First-principles data

Crystal	Space group	System	observed	Functional	Remark	Result
Ti4Nb4Ir (100)	I4/mmm	9.6 Å thick	-	HSE06	doubtful: it includes the strain energy of another functional's geometry	surface energy 1.9 J/m2
In3Ga2Al3N8	Cmm2	neutral Ga vacancy (site 1 of 2), 32-atom cell	-	PBEsol	doubtful: the cell, or its vacuum, may be too small for this result	net spin moment of the cell 0.999 μB; largest spin moment on one atom 0.313 μB
YScSb2	Pmmn	-	-	LDA	doubtful: it includes the strain energy of another functional's geometry	energy of formation -1.1 eV/atom
Pb5Sn2Se7	P-1	neutral Pb-on-Se antisite (next to 4 Pb and 2 Sn), 28-atom cell, from the pure elements	-	r²SCAN	doubtful: it includes the strain energy of another functional's geometry	defect formation energy 2.8 eV
hexagonal BaFeO3	-	-	-	PBEsol+DMFT	-	largest lasting moment of a d shell in the paramagnet 4.425 μB; largest instantaneous moment of a d shell 4.489 μB
Hg3SSe2	Cmc21	-	-	PET-OMat-S+D3(BJ) (machine-learned potential)	-	bulk modulus 49 GPa
MnFe	R-3m	-	-	MEAM (force field)	-	volume 12 Å³/atom
millerite (NiS)	-	(11-20) surface, 4.7 Å thick	-	r²SCAN	-	density of states within about 0.2 eV of the Fermi level 0.740 states/eV per atom
Ag7Al	Fm-3m	Ge substituting for Al, 1 in 4	-	HSE06	-	density of states within about 0.4 eV of the Fermi level 0.205 states/eV per atom
ordered Mg0.4Cd0.2Zn0.4S	I-4m2	-	-	HSE06	-	calculated smallest direct gap 3.358 eV
CsPdO6I	P312	-	-	PBEsol	-	calculated smallest direct gap 1.683 eV
Ba2Nb2O7 (110)	C2/m	18.6 Å thick	-	HSE06	-	mean distance to the nearest neighbour 1.973 Å; distance between the film's outermost nuclei 17.36 Å; shortest distance between two atoms 1.800 Å
V2AuS4	Imm2	(100) surface, 6.3 Å film	-	r²SCAN	-	surface energy 1.0 J/m2
D019 WIr3 (10-11)	-	9.7 Å thick	-	r²SCAN	-	mean distance to the nearest neighbour 2.631 Å; distance between the film's outermost nuclei 8.875 Å; shortest distance between two atoms 2.588 Å
ordered Pb2SnS1.5Se1.5	Cm	-	-	HSE06	-	calculated widest gap near the Fermi level 0.591 eV; calculated gap between filled and empty levels 0.591 eV
MgZr3Rh4 (11-20)	R-3m	6.8 Å thick	-	r²SCAN	-	work function 4.1 eV
InGa6AlN8	P3m1	neutral N vacancy (site 3 of 8), 48-atom cell, from the pure elements	-	r²SCAN+D3(BJ)-ATM	-	defect formation energy 4.2 eV
Ca3LaNi8	R3m	-	-	r²SCAN	-	density of states within about 0.4 eV of the Fermi level 0.748 states/eV per atom
Cs2NH5	Cm	-	-	PBEsol	-	elastic Debye temperature 140.6 K
Ti3MoPt	Cmcm	(110) surface, 8.5 Å film	-	r²SCAN	-	surface energy 2.5 J/m2
Zr3Ni4Bi2Sb2	Fmm2	neutral Zr vacancy (site 1 of 2), 33-atom cell, from the pure elements	-	r²SCAN+SOC	-	defect formation energy 4.0 eV
KIrS2	P-3m1	(11-20) surface, 11.0 Å film	-	r²SCAN	-	electron affinity 2.8 eV
cubic CsK2Sb	-	arsenic incorporated on the antimony sublattice (AsSb), sublattice concentration 1/8	CsK2Sb (cubic, AlCu2Mn type, Fm-3m): band gap 1.0 eV (p-type)	DD-r²SCANH	-	calculated widest gap near the Fermi level 2.014 eV; calculated gap between filled and empty levels 2.014 eV
TiVN	P21/c	-	-	MS-B86bl	-	density of states within about 0.4 eV of the Fermi level 0.550 states/eV per atom